Computed values

CaNi₂Sb₂ (No. 139) by DFT-HSE06 => calculated electronic band gap 0.00 eV
Co₃(PO₄)₄ (No. 14) by r2SCAN+U => theoretical density 3.07 g/cm3
BaAg₂Al₅ (No. 71) by DFT-r2SCAN => number of electrons in occupied 5p states per Ba atom 5.9, centroid of the occupied Ba 5p PDOS (E_F = 0) -13.54 eV, number of electrons in occupied 4d states per Ag atom 9.7, centroid of the occupied Ag 4d PDOS (E_F = 0) -6.14 eV, number of electrons in occupied 3p states per Al atom 2.4, centroid of the occupied Al 3p PDOS (E_F = 0) -3.34 eV
HgCd₃Br₈ (No. 166) by r2SCAN+rVV10 => electron effective mass in the ab plane 0.38 m_0, electron effective mass along c 0.43 m_0
Sc₂Pd₃Ge₂ (No. 12) by DFT-r2SCAN => number of electrons in occupied 3d states per Sc atom 1.7, centroid of the occupied Sc 3d PDOS (E_F = 0) -2.41 eV, number of electrons in occupied 4d states per Pd atom 9.3, centroid of the occupied Pd 4d PDOS (E_F = 0) -3.48 eV, number of electrons in occupied 4s states per Ge atom 1.4, centroid of the occupied Ge 4s PDOS (E_F = 0) -9.32 eV
Sc₄Ru₂Sn₅ (No. 10) by DFT-r2SCAN => number of electrons in occupied 3d states per Sc atom 1.9, centroid of the occupied Sc 3d PDOS (E_F = 0) -1.97 eV, number of electrons in occupied 4d states per Ru atom 7.5, centroid of the occupied Ru 4d PDOS (E_F = 0) -2.05 eV, number of electrons in occupied 5s states per Sn atom 1.5, centroid of the occupied Sn 5s PDOS (E_F = 0) -7.45 eV
Ca₂PtSi (No. 38) by DFT-r2SCAN => calculated electronic band gap 0.00 eV
SrMg4Ga4 (P42/nmc) by DFT-r2SCAN => Sr 4d partial density of states at the Fermi level per eV per Sr atom 0.44, Ga 4s partial density of states at the Fermi level per eV per Ga atom 0.066, Ga 4p partial density of states at the Fermi level per eV per Ga atom 0.45
RbKZnSn (No. 11) by DFT-r2SCAN => closest Zn–Sn contact distance 2.58 angstrom, closest K–Sn contact distance 3.71 angstrom, closest Rb–K contact distance 3.77 angstrom
Mg₅RhAu (No. 123) by DFT-r2SCAN => elastic constant C11 113 GPa, elastic constant C12 28.9 GPa, elastic constant C13 58.8 GPa, elastic constant C33 89.4 GPa, elastic constant C44 33.7 GPa, elastic constant C66 20.7 GPa
CsKMn₂Cl₆ (No. 15) by r2SCAN+U+rVV10 => mean combined spin moment of each Mn atom and the polarization it induces 5 μ_B
TaNb₂Rh (No. 131) by DFT-r2SCAN => interband ε_2 averaged over 800–2500 nm 64
CeAl4 (I4/mmm) by DFT-r2SCAN => λ at the reflectance dip 650 nm, reflectance at the dip 56 %
C₅H₆OS (No. 14) by r2SCAN+rVV10 => effective mass of holes at 10° to the c-axis 11 m_0, effective mass of holes in the b direction 15 m_0, hole effective mass at 10° from the normal to the bc plane 17 m_0
Mg₂Rh₃Sn₂ (No. 166) by DFT-r2SCAN => Bader partial charge averaged over Mg sites 1.55 e, Bader partial charge averaged over Rh sites -1.31 e, Bader partial charge averaged over Sn sites 0.41 e
Sr₃Zn₄Sn₄ (No. 71) by DFT-r2SCAN => Re ε_r at 633 nm wavelength -1.1, imaginary part of the dielectric function at 633 nm 18